DFT results

We ran PBE on trigonal SnSiC<sub>2</sub> (P3m1) and found that its electron band mass is 0.34 m_e.

When the (11-20) surface of CuInTe2 (P3m1) (4.4 Å film) is calculated with HSE06, the IP is 5.50 eV.